DFT results

Formula; Case; Functional; Remark; Result
α-cristobalite SiO2 (101) with silanol number α_OH = 4.9 nm⁻² (single silanols); "O atom (in Cl3H2HfO3Si; bonded to H and Si; accepting an H bond from O, donating an H bond to O; one of 2 alike) of the adsorbed product of the step Si-O-H* + HfCl4 → Si-O-HfCl3* + HCl (earlier: SiCl4 binds at O-H and loses Cl as HCl, then H2O replaces the grafted group's Cl with OH, releasing HCl (three times)), areal coverage of 0.61 per square nanometer"; r2SCAN+rVV10; the product may have lower forms; "bond length O-H 0.98 Å; bond length O-Si 1.63 Å; hydrogen-bond length from H to its acceptor (accepted from O) 1.93 Å; hydrogen-bond length from H to its acceptor (donated to O) 1.71 Å; height above the adsorbate-free surface's top heavy atom 1.2 Å"
hydroxylated α-Al2O3(0001), with 15.3 bridging OH per nm²; "O atom (in CH4AlO; bonded to H and Al; accepting an H bond from O) of the adsorbed product of the step O-AlMe2* + H2O → O-AlMe(OH)* + CH4 (earlier: AlMe3 monomer binds at O-H and loses Me as CH4), coverage 0.73 per nm²"; r2SCAN+rVV10; the product may have lower forms; "bond length O-H 0.96 Å; bond length O-Al 1.78 Å; hydrogen-bond length from H to its acceptor (accepted from O) 1.75 Å; height above the adsorbate-free surface's top heavy atom 2.2 Å"